Calculated properties

Formula & Space group & Case & Method & Remark & Result \\
\hline
alpha-SnSe & - & two-dimensional crystal, 4-layer & rev-vdW-DF2 & doubtful & directionally averaged hole effective mass (harmonic mean) 0.268 m_0 \\
monoclinic HfSSe & No. 12 & two-dimensional crystal, 1 monolayer & rev-vdW-DF2 & - & directionally averaged hole effective mass (harmonic mean) 0.191 m_0 \\
cubic Ce$_{3}$ZrO$_{8}$ & No. 221 & - & RPBE & - & directionally averaged hole effective mass (harmonic mean) 2.376 m_0 \\
monoclinic Sc$_{3}$In$_{2}$GaN$_{6}$ & No. 12 & - & DFT (r2SCAN) & doubtful & directionally averaged hole effective mass (harmonic mean) 0.617 m_0 \\
2H-WTe$_{2}$ & - & two-dimensional crystal, 1 monolayer & DFT (PBE) & - & directionally averaged hole effective mass (harmonic mean) 0.418 m_0 \\
GeSn2S3Se3 & Cm & - & rev-vdW-DF2 & doubtful & directionally averaged hole effective mass (harmonic mean) 1.383 m_0 \\
monoclinic ScInGa$_{3}$AlN$_{6}$ & No. 8 & - & DFT (LDA) & doubtful & directionally averaged hole effective mass (harmonic mean) 1.264 m_0 \\
monoclinic HfZrTiSiO$_{8}$ & No. 3 & - & DFT (r2SCAN) & doubtful & directionally averaged hole effective mass (harmonic mean) 2.803 m_0 \\
orthorhombic Mn$_{2}$SO$_{3}$ & No. 26 & - & DFT (PBEsol) & doubtful: the gap is so narrow that the bands may be inverted & directionally averaged hole effective mass (harmonic mean) 1.589 m_0 \\
Pb3SSeTe & P3m1 & - & PW91 & doubtful & directionally averaged hole effective mass (harmonic mean) 0.108 m_0 \\
rhombohedral Li$_{2}$NbBiO$_{6}$ & No. 148 & - & DFT (PBE) & - & directionally averaged hole effective mass (harmonic mean) 2.230 m_0; Hill-averaged shear modulus G$_{H}$ 74.20 GPa; Hill-averaged Young's modulus 184.2 GPa; elastic tensor component C$_{11}$ 217.2 GPa; elastic tensor component C$_{12}$ 53.14 GPa \\
HfSiTe4 & Cmc21 & - & rev-vdW-DF2 & - & directionally averaged hole effective mass (harmonic mean) 0.497 m_0 \\
tetragonal K$_{5}$BaSrSb$_{3}$ & No. 119 & - & DFT (PBEsol) & doubtful & directionally averaged hole effective mass (harmonic mean) 0.521 m_0 \\
monoclinic MgCdZnO$_{3}$ & No. 12 & - & DFT (PBEsol) & doubtful & directionally averaged hole effective mass (harmonic mean) 1.469 m_0 \\
MgCdZn2O4 & I-42m & - & DFT (PBE) & - & directionally averaged hole effective mass (harmonic mean) 0.566 m_0 \\
K8SnPbI12 & P2/m & - & DFT (PBEsol) & - & directionally averaged hole effective mass (harmonic mean) 1.934 m_0; energy relative to the composition-weighted average of K$_{4}$PbI$_{6}$ and K$_{4}$SnI$_{6}$ in their Pbam forms 0.053 meV/atom \\
HfZrS4 & C2/m & sheet, 2 layers & r2SCAN+D3(BJ) & - & directionally averaged hole effective mass (harmonic mean) 0.280 m_0 \\
ScTaO4 & I41md & - & DFT (PBE) & - & directionally averaged hole effective mass (harmonic mean) 2.061 m_0 \\
monoclinic Hf$_{2}$TiS$_{6}$ & No. 12 & two-dimensional crystal, 1 monolayer & rev-vdW-DF2 & - & directionally averaged hole effective mass (harmonic mean) 0.224 m_0 \\
LiGaO2 & P41212 & - & DFT (PBEsol) & doubtful & directionally averaged hole effective mass (harmonic mean) 1.545 m_0 \\
monoclinic Pb$_{4}$Hf$_{3}$ZrS$_{12}$ & No. 6 & - & WC & - & directionally averaged hole effective mass (harmonic mean) 0.561 m_0 \\
ordered Na2Mg0.5Cd0.5Cl4 & No. 10 & - & DFT (LDA) & - & directionally averaged hole effective mass (harmonic mean) 1.494 m_0 \\
monoclinic NaAgCo$_{2}$O$_{4}$ & No. 12 & - & DFT (PBEsol) & doubtful & directionally averaged hole effective mass (harmonic mean) 3.297 m_0 \\
triclinic ordered Hf$_{0.75}$Zr$_{0.25}$S$_{2}$ & No. 1 & - & DFT (PBEsol) & - & directionally averaged hole effective mass (harmonic mean) 0.348 m_0; frequency of the highest optical mode at Γ in the computed cell 379.2 cm⁻¹; energy relative to the composition-weighted average of ZrS$_{2}$ and HfS$_{2}$ in their Pca21 forms -0.026 meV/atom \\
monoclinic Bi$_{3}$SbSeTe$_{5}$ & No. 8 & - & PBE+D3 & doubtful & directionally averaged hole effective mass (harmonic mean) 0.369 m_0 \\
monoclinic ZnCd$_{4}$S$_{4}$Se & No. 8 & - & DFT (r2SCAN) & - & directionally averaged hole effective mass (harmonic mean) 0.383 m_0; energy relative to the composition-weighted average of Cd$_{5}$S$_{4}$Se and Zn$_{5}$S$_{4}$Se in their Imm2 forms 10.79 meV/atom \\
Sr2ZrPbO6 & P4/mbm & - & DFT (PBEsol) & doubtful & directionally averaged hole effective mass (harmonic mean) 1.999 m_0 \\
cubic BaSrTiSnO$_{6}$ & No. 216 & - & DFT (r2SCAN) & doubtful & directionally averaged hole effective mass (harmonic mean) 1.137 m_0 \\
orthorhombic ReVS3Te & Pmn2_1 & nanosheet, 1-layer & SCAN & - & directionally averaged hole effective mass (harmonic mean) 2.053 m_0 \\
monoclinic ordered Sc$_{0.8}$Ga$_{0.2}$N & No. 12 & - & DFT (PBEsol) & - & directionally averaged hole effective mass (harmonic mean) 0.433 m_0; Hill-averaged shear modulus G$_{H}$ 140.4 GPa; Hill-averaged Young's modulus 346.2 GPa \\
monoclinic Ta$_{2}$NbVO$_{10}$ & No. 6 & - & DFT (PBEsol) & - & directionally averaged hole effective mass (harmonic mean) 1.823 m_0 \\
monoclinic ordered Sb$_{2}$Te$_{1.25}$S$_{1.75}$ & No. 6 & - & PBE+D3(BJ) & - & directionally averaged hole effective mass (harmonic mean) 0.437 m_0 \\